DFT results

Task: estimate the PBEsol ΔSCF on r²SCAN+rVV10 geometries result for a surface Al atom (bonded to F and 4 O, and to F of the adsorbate; 1.9 Å below the adsorbate-free surface's top heavy atom) beside intact adsorbed hexafluorobutadiene on am-Al₂O₃ with a surface F concentration of 7.2 at./nm² (coverage 0.90 per nm²) (remark: its lab check passed, but had no case like this; one small patch, and a learned potential made the glass; the surface is metastable, as it has a lower form; its calibration, in a metal, may not carry over).
Answer: Al 2p3/2 core-level binding energy (CLBE, from the surface's pre-adsorption vacuum level, aligned to one measured peak) 81.72 eV